Formula & Case & Functional & Remark & Change in ideal work of separation per segregant atom, Rice-Wang thermodynamic model, segregant at its most favourable site on either fracture surface (negative if embrittling) [eV] \\
\hline
Rh at the Σ3 (112)[1-10] symmetric tilt grain boundary in bcc Mo & one solute atom per 0.73 nm² & RPBE & only its sign in r2SCAN was checked against measurements & -0.55 \\